First-principles data

| formula | case | method | remark | adsorption-induced vacuum level shift ΔE_vac (relative to the surface without adsorbate) [eV] |
|---|---|---|---|---|
| hydroxylated monoclinic ZrO2(-111), with 4.5 bridging OH per nm² | reacted acetylacetone (enol) (split into C5H7O2 (on Zr) and H (on O)), coverage 0.75 per nm² | r2SCAN on r2SCAN+rVV10 geometries | other products may be lower | -0.55 |
| amorphous Al₂O₃ with a surface fluorine density of 7.2 nm⁻² | intact adsorbed AlMe3, coverage 0.90 × 10¹⁴ cm⁻² | r2SCAN on r2SCAN+rVV10 geometries | one small patch, and a learned potential made the glass; the surface is metastable, as it has a lower form; partly dissociated, with a bond stretched by over 18%; at best metastable, as a reacted form is lower; a bond of the surface opens | -0.80 |
| hydroxylated monoclinic HfO2(-111), with 2.3 terminal OH and 2.3 bridging OH per nm² | reacted tBuCOOH (split into C5H9O2 (on Hf) and H (on O)), coverage 0.76 per nm² | r2SCAN on r2SCAN+rVV10 geometries | other products may be lower | -0.56 |
| a-SiO₂ with OH coverage of 4.1 nm⁻² | intact adsorbed hexafluorobutadiene, coverage 0.69 × 10¹⁴ cm⁻² | r2SCAN on r2SCAN+rVV10 geometries | one small patch, and a learned potential made the glass; the surface is metastable, as it has a lower form | 0.01 |
| Si(100)-2×1 surface saturated with H–Si–Si–NH₂ dimers, all oriented the same way within a row | reacted F2 (split into 2 × F (on Si)), coverage 0.85 × 10¹⁴ cm⁻² | r2SCAN on r2SCAN+rVV10 geometries | other products may be lower | 0.10 |
| fluorinated wurtzite ZnO(10-10), with 11.9 F per nm² | reacted HCOOH (split into CHO2 (on Zn) and H (on O)), coverage 0.75 per nm² | r2SCAN on r2SCAN+rVV10 geometries | the surface is metastable, as it has a lower form; other products may be lower | -0.42 |
| (0001) face of beta-Si₃N₄ bearing 6.0 NH₂ and 6.0 NH species per square nanometre | adsorbed product of the step N-MoF5* + NH3 → N-MoF4(NH2)* + HF (earlier: MoF6 binds at N-H and loses F as HF), coverage 0.67 × 10¹⁴ cm⁻² | r2SCAN on r2SCAN+rVV10 geometries | the product may have lower forms | 1.48 |
| a-InGaZnO₄ with OH coverage of 6.9 nm⁻² | reacted HCl (split into Cl (on In) and H (on O)), coverage 0.86 × 10¹⁴ cm⁻² | r2SCAN on r2SCAN+rVV10 geometries | one small patch, and a learned potential made the glass; the surface is metastable, as it has a lower form; other products may be lower | 0.41 |